amorphous SiO₂ surface with 4.1 OH groups per nm², band of the Si-O stretch of OH bonded to Si (mixed with the motion of the slab's own bonds; the lower in wavenumber of 2 such; 2 modes per cell) at the reacting site before the step O-H* + O-HfCl3* → (O)2HfCl2* + HCl (earlier: HfCl4 binds at O-H and loses Cl as HCl), lateral cell size 1.5 nm² | DFT-PBEsol (remark: one small patch, and a learned potential made the glass) | avg. bond length (stretching bonds) 1.617 angstrom